DFT results

r2SCAN+rVV10 predicts that orthorhombic ZrSi2(010) covered by orthorhombic NbB(010) has a work of separation of 4.60 J m⁻², a shortest film–substrate distance of 2.27 Å and a contact potential difference Φ(NbB) − Φ(ZrSi2) of -1.48 eV. r2SCAN+rVV10 predicts that I4/mmm In(110) on Pbcn AlTaO4(010) (remark: this method failed a lab check: work of separation) has a work of separation of 0.564 J m⁻². r2SCAN+rVV10 with HSE06 band edges predicts that tetragonal SrO2(001) contacted by tetragonal NbP(001) (remark: this method failed a lab check: a barrier's change between two metals on one substrate) has an n-type barrier height of 3.89 eV and a p-type barrier height of 0.817 eV. r2SCAN+rVV10 with HSE06 band edges predicts that the monoclinic HfSe3(001)/orthorhombic Ca2Al2O5(010) interface has a valence band step from Ca2Al2O5 to HfSe3 of 1.16 eV and a conduction band step from Ca2Al2O5 to HfSe3 of -3.30 eV. r2SCAN+rVV10 predicts that orthorhombic FeSe2(010) covered by tetragonal Tb2O2Te(103) has a work of separation of 0.590 J m⁻², a shortest film–substrate distance of 2.79 Å and an interfacial dipole energy of -0.823 eV. r2SCAN+rVV10 with HSE06 band edges gives Fm-3m Pt(100) on P4/nmm BaHCl(001) (remark: this method failed a lab check: a barrier's change between two metals on one substrate) an n-type barrier height of 2.59 eV and a p-type barrier height of 1.85 eV. r2SCAN+rVV10 predicts that rhombohedral InSe(0001) covered by orthorhombic BaZnOS(110), fit 2 has a work of separation of 0.396 J m⁻², a shortest film–substrate distance of 2.61 Å and an interfacial dipole energy of 0.371 eV. r2SCAN+rVV10 with HSE06 band edges gives the orthorhombic Y3TaO7(010)/cubic Si(100) interface, fit 2 a valence band step from Si to Y3TaO7 of -3.10 eV and a conduction band step from Si to Y3TaO7 of 0.847 eV. r2SCAN+rVV10 predicts that monoclinic BiVO4(010) covered by cubic MgS(100) has a work of separation of 1.05 J m⁻², a shortest film–substrate distance of 2.09 Å and an interfacial dipole energy of -0.146 eV. r²SCAN gives amorphous AlLuO3 on GaN (remark: a learned potential made the glass) a volumetric mass density of the gate dielectric of 6.54 g/cm3 and an optical permittivity of the dielectric of 3.22. r2SCAN+rVV10 predicts that a vertical MoSTe/Bi2Se3 heterostructure of monolayers (remark: unreliable, as it has next to no gap) has an interlayer binding energy per unit area of 16.1 meV/Å², a d_int of 3.62 Å and an interface dipole potential step of -0.419 eV. r²SCAN gives Ti2GaN (P6_3/mmc) a calculated density of 5.78 g/cm3, a ΔE vs. competing phases of -41 meV atom⁻¹, an atomization energy per atom of 5.57 eV atom⁻¹ and a D(E_F) of 0.41 per eV per atom. In the lab, it shows a density of 5.75 g/cm³ (hexagonal, calculated from lattice parameters). r2SCAN+rVV10 gives cubic TaN(100) covered by cubic TbHg(110) a work of separation of 2.29 J m⁻², a shortest film–substrate distance of 2.39 Å and a contact potential difference Φ(TbHg) − Φ(TaN) of 0.731 eV. r2SCAN+rVV10 gives monoclinic NbTe2(20-1) covered by orthorhombic Zr3AlN(021) a work of separation of 1.72 J m⁻², a shortest film–substrate distance of 2.70 Å and a contact potential difference Φ(Zr3AlN) − Φ(NbTe2) of -0.925 eV. r2SCAN with HSE06 band edges predicts that a Lu3Ti gate on a-ZrO2 (remark: a learned potential made the glass; doubtful) has a p-type barrier height of 4.32 eV. r2SCAN+rVV10 predicts that Pnma CaSc2O4(100) on P63/mmc GaS(0001) has a work of separation of 0.332 J m⁻², a shortest film–substrate distance of 2.92 Å and an interfacial dipole energy of -0.0854 eV. r²SCAN predicts that Sn3Zn on amorphous Al2O3 (remark: a learned potential made the glass; this method failed a lab check: effective work function on HfO₂) has an EWF of 4.09 eV. r2SCAN+rVV10 predicts that cubic BaSnO3(100) covered by rhombohedral CaPtF6(11-20) has a work of separation of 0.708 J m⁻², a shortest film–substrate distance of 2.06 Å and an interfacial dipole energy of 1.44 eV. r2SCAN, without spin-orbit coupling, over all directions gives Ruddlesden-Popper Ba2SnO4 (I4/mmm) an electron band mass of 0.41 m0. r2SCAN+rVV10 with HSE06 band edges gives cubic Mg2GeO4(110) contacted by cubic Ag(110), fit 2 (remark: this method failed a lab check: a barrier's change between two metals on one substrate) an n-type barrier height of 2.35 eV and a p-type barrier height of 2.90 eV. HSE06 with spin–orbit coupling gives Si/Si0.71875Ge0.28125 on Ge(001) a conduction band step from Si to Si0.71875Ge0.28125 of 0.227 eV, a valence band step from Si0.71875Ge0.28125 to Si of -0.140 eV, a theoretical energy gap of Si of 0.469 eV and a theoretical energy gap of Si0.71875Ge0.28125 of 0.556 eV. r2SCAN+rVV10 with HSE06 band edges predicts that the orthorhombic InS(010)/orthorhombic Cu2MgSiSe4(010) interface has a valence band step from Cu2MgSiSe4 to InS of -0.806 eV and a conduction band step from Cu2MgSiSe4 to InS of -1.03 eV. r2SCAN+rVV10 gives cubic Bi12SiO20(100) covered by cubic Al(100) (remark: this method failed a lab check: work of separation) a work of separation of 1.92 J m⁻². r2SCAN+rVV10 with HSE06 band edges gives monoclinic TiS3(001) contacted by hexagonal WN(0001) (remark: this method failed a lab check: a barrier's change between two metals on one substrate) an n-type barrier height of 0.0214 eV and a p-type barrier height of 1.06 eV. r²SCAN gives SrAu2Zn3 (P6/mmm) a B_0 of 81 GPa. r2SCAN+rVV10 predicts that hexagonal CdS(0001)A covered by hexagonal Co(0001) has a shortest film–substrate distance of 2.12 Å and an interfacial dipole energy of -0.0451 eV. r2SCAN+rVV10 gives a chalcopyrite BeGeAs2(110) slab a specific surface energy of 1.07 J m⁻². r2SCAN+rVV10 gives LaRh6Sb4 (P-6m2) an average volume per atom of 18.2 Å³/atom. r2SCAN+rVV10 with HSE06 band edges predicts that P4/nmm LaOF(100) on P42/mnm CoF2(100) has a valence band step from CoF2 to LaOF of 0.287 eV and a conduction band step from CoF2 to LaOF of 1.71 eV. r2SCAN with HSE06 band edges predicts that the RhGe/GaAs(001) interface (remark: this method failed a lab check: a barrier's change between two contacts on one III–V crystal; this method failed a lab check: a barrier's change between two nitrides or other such compounds on Si or Ge) has an n-type barrier height of 0.725 eV and a p-type barrier height of 0.500 eV. r2SCAN+rVV10 predicts that tetragonal ZrO2(101) covered by tetragonal Ba2PbO4(112) has a work of separation of 1.44 J m⁻², a shortest film–substrate distance of 2.03 Å and an interfacial dipole energy of -1.95 eV. r2SCAN+rVV10 with HSE06 band edges predicts that single-layer phosphorene/Pt3Sn(111) (remark: the sheet didn't stay whole; this method failed a lab check: a barrier's change between two contacts, against spectra) has an n-type barrier height of 0.460 eV and a p-type barrier height of 1.06 eV.